[a calculation of effective masses (r²SCAN on HSE06's structure, without spin-orbit coupling)] gallium niobium oxide (GaNbO3) (space group C2/m, monoclinic): energy separation between the highest and second-highest valence bands at the VBM k-point = 0.86 eV
[r²SCAN] orthorhombic BeSiN2 (space group Pna21), interstitial B: relaxation volume Ω_rel of an interstitial boron atom = 12.0 Å³, difference in total cell magnetic moment (with minus without one interstitial B atom) = 1 μB